{"formula": "Ti_Hf in the TiN(001)/m-HfO2(010)/TiN(001) stack", "case": "N = 9.4×10¹³ cm⁻², m-HfO2 site coordinated to 7 O, 10.6 Å from the electrode's outermost plane at interface 1", "xc": "DFT-r2SCAN", "remark": "one site in one model; a level is partly filled, so the charge isn't a whole one", "number of Bader electrons that the electrode gains from the defect": -0.42, "Bader charge of the Ti atom [e]": 2.07}
{"formula": "gas-phase dissociation MgEt(OH)⁻ → Mg(OH)⁻ + C2H5", "xc": "ωB97M-V//ωB97X-D3(BJ)", "remark": "not checked against measurements", "dissociation energy at 0 K [eV]": 1.40}
{"formula": "surface reaction RuF(ads) → Ru(ads) + F(ads) on Ru(0001)", "xc": "optB88-vdW//rev-vdW-DF2", "remark": "the same calculation in rev-vdW-DF2 missed its lab check", "activation barrier from the adsorbed reactant [eV]": 1.09}
{"formula": "a Si dangling bond (backed by two C and one N) near the interface of nitrided SiO2 on 4H-SiC(11-20)", "case": "0.6 Å into the 4H-SiC from interface 2, total charge 0, reaction: Si-H + H2O → Si-OH + H2", "xc": "RPBE", "remark": "one path at one site in one model; an end point may not be fully relaxed; not checked against measurements", "forward barrier [eV]": 0.38, "reverse barrier [eV]": 2.46, "reaction energy (final less initial state) [eV]": -2.08}
{"formula": "the gas-phase dissociation InMePh⁺ → InPh + CH3⁺", "xc": "ωB97M-V//ωB97X-D3(BJ)", "remark": "not checked against measurements", "dissociation energy at 0 K [eV]": 5.05}
{"formula": "glassy InGaZnO4", "case": "Ga atom (bonded to 4 O; 3.59 Å from the defect) at interstitial H (charge +1; as a hydroxyl; nearest metals Zn at 2.4 Å, Zn at 2.5 Å, Zn at 2.5 Å, In at 2.7 Å and Ga at 2.9 Å)", "xc": "HSE06 on r2SCAN geometries", "remark": "such values missed their lab check; a learned potential made the glass; the sign means little, as η is near 1", "quadrupole coupling C_Q of ⁷¹Ga [MHz]": -17.6}
{"formula": "MoOCl4(ads) → MoOCl3(ads) + Cl(ads) on Si-terminated Mo3Si(110)", "xc": "RPBE//rev-vdW-DF2", "activation barrier from the adsorbed reactant [eV]": 0.01, "energy of the transition state relative to the gas-phase reactant [eV]": -1.62}
{"formula": "β-Ga2O3", "sg": "C2/m", "case": "Sn on Ga's site next to interstitial H, charge 0, at a 6-fold site of Ga, Cs symmetry, local vibrational mode: the 2nd highest of 3", "xc": "DFT-r2SCAN", "harmonic wavenumber [cm-1]": 1530, "harmonic wavenumber (D in place of the defect's H) [cm-1]": 1100}